Q: What does r2SCAN give for Nb on the vanadium site in A15 V3Pt (Pm-3n) (1 out of 24)?
A: The electronic density of states near the Fermi level (within about 0.4 eV) is 1.152 states/eV per atom.

Task: estimate the PBEsol result for a neutral vacancy on the Ca sublattice in tetragonal CaLa2In (P4/mmm) (32-atom supercell, elemental reference states).
Answer: formation energy E_f 0.80 eV

Q: What does r2SCAN+D3(BJ) give for a 2D form of hexagonal ordered GaTe0.5Se0.5 (P6_3mc) (1L) (remark: doubtful)?
A: The EA is 3.97 eV.

Task: estimate the r2SCAN result for hexagonal Y2Fe3Si (P6_3/mmc) (remark: doubtful).
Answer: cell volume per atom 16.9 Å³ per atom

Q: What does optB88-vdW give for a (010) slab of orthorhombic Rb2CuTaSe4 (Fddd) (6.9 Å thick film) (remark: doubtful: it includes the strain energy of another functional's geometry)?
A: The surface formation energy is 0.32 J m-2.

Task: estimate the r2SCAN result for S on the P site (next to 6 Hf and 3 Os) in trigonal HfOsP (P31m) (1 out of 9).
Answer: substitution energy 1.25 eV

Task: estimate the r2SCAN result for a (001) slab of tetragonal ZrTaSi (I4/mmm) (14.6 Å thick film).
Answer: E_vac − EF 3.06 eV

Q: What does r2SCAN give for rhombohedral Fe3Ge2 (R-3m) (remark: doubtful)?
A: The shear modulus (VRH average) is 75.39 GPa, the Hill-averaged Young's modulus is 187.6 GPa, the C11 is 263.4 GPa, the C12 is 88.65 GPa, the C13 is 45.97 GPa and the C33 is 223.4 GPa.

Task: estimate the optB88-vdW result for a neutral Si-on-Sn antisite defect (next to 2 Ge and 2 Si) in monoclinic ordered Si0.5Ge0.3Sn0.2 (Cm) (30-atom supercell, elemental reference states) (remark: doubtful: it includes the strain energy of another functional's geometry).
Answer: formation energy E_f -0.40 eV

Task: estimate the LDA result for Y8CuSe7 (I4/mmm).
Answer: electronic density of states near the Fermi level (within about 0.4 eV) 0.489 states/eV per atom

Task: estimate the r2SCAN result for a (11-20) slab of rhombohedral Co5Cu2 (R-3m) (3.7 Å thick film).
Answer: electronic density of states near the Fermi level (within about 0.2 eV) 0.615 states/eV per atom, degree of spin polarisation around EF -63.65 % and largest single-site spin moment (m_max) 2.098 μB

Q: What does HSE06 give for a (100)-cut slab of Fe10Si (approximately 10 Å thick)?
A: The computed VBM–CBM gap is 0.00 eV.